Calculated properties

Formula  Theory  me* [mₑ]  experimental value
cinnabar-type HgSe  DFT-PBEsol  1.29  HgSe (F-43m): electron mass 0.03 m_e (density-of-states)